Simulation summary

Crystal & Symmetry & System & Functional & Result \\
\hline
BaIr$_2$Sn$_2$ & No. 139 & neutral tin vacancy defect (Vac$_{Sn}$), cell size N$_{atoms}$ = 25 & MS-B86bl & density of states within about 0.4 eV of the Fermi level 0.533 states/eV per atom \\
FeRhNi6 & P4/mmm & Ru substituting for Fe, 1 in 4 & r²SCAN & density of states within about 0.4 eV of the Fermi level 1.014 states/eV per atom; spin polarisation near the Fermi level -64.48 %; net spin moment of the cell 33.3 μB; largest spin moment on one atom 3.163 μB \\
Ga$_3$Al$_3$P$_5$Sb & No. 156 & neutral antisite aluminum on the gallium sublattice (Al$_{Ga}$) (site 2 of 3), cell size N$_{atoms}$ = 36 & HSE12s & computed widest gap near the Fermi level 0.475 eV; computed gap between filled and empty levels 0.475 eV \\
Zr2WTi2C5 & R-3m & - & r²SCAN & density of states within about 0.4 eV of the Fermi level 0.224 states/eV per atom \\